Crystal	Symmetry	Theory	Calculated hydrostatic deformation potential of the lowest direct gap (dE_g^dir/dlnV) [eV]
LiAl3P2S2	Pmc21	r2SCAN	0.12